Calculations on a hydroxyl's O at interstitial H (charge -1; with two electrons trapped on metals) in InGaZnO4 (amorphous, quench rate = 270 K/ps) with LAK ΔSCF on r2SCAN geometries (remark: a learned potential made the glass; without the cell's charged background, about 0.2 eV higher per unit of positive charge; some sites may ionize in a larger cell; some sites aren't minima in HSE06; most sites include a lasting rearrangement of the glass; most sites are probably less stable than at charge +1) yield a ΔBE(O 1s) vs. the defect-free film's O mean, avg. of the 3 sites bonded to 1 In + 1 Ga of 1.83 eV, a mean O 1s core-level binding-energy shift over the 4 sites bonded to 1 In, 1 Ga and 1 Zn (relative to the O mean in the defect-free film) of 1.68 eV and a ΔBE(O 1s) vs. the defect-free film's O mean, avg. of the 4 sites bonded to 1 In + 2 Zn of 1.25 eV.

With transition-state theory on HSE06-D3(BJ)//r2SCAN+rVV10, we obtain for the reaction [C4H10O3P]* + Mo(CO)6 → [C4H10O3P]Mo(CO)5* + CO at a full inhibitor layer of butylphosphonic acid (bound by BuPO3H2 + OH* → PC4H10O3* + H2O; 3.4 per nm²) on amorphous SiO2 with 4.1 OH/nm² (1.45 nm² supercell, gas pressure 10 Pa) (remark: not checked against measurements; an unconfirmed saddle; one patch of a glass that a learned potential made; the separated products may be too high; the slab has a lower form; with estimated vibrations) a log₁₀ of the net reaction rate per surface site (s⁻¹) at 150 °C, side reactions ignored of -8.6, a log₁₀ of the net reaction rate per surface site (s⁻¹) at 250 °C, side reactions ignored of -6.9 and a log₁₀ of the net reaction rate per surface site (s⁻¹) at 350 °C, side reactions ignored of -5.7.